LDA predicts that a nanosheet of ZnSnSSe (R3m, rhombohedral) (3 layers) (remark: doubtful) has an ionization energy of 5.21 eV.

LDA predicts that Cu₈FeBe₇ (I4/mmm, tetragonal) (close pair) (remark: doubtful: it includes the strain energy of another functional's geometry) has a binding energy Eb of the defect pair (negative for attraction) of -0.383 eV.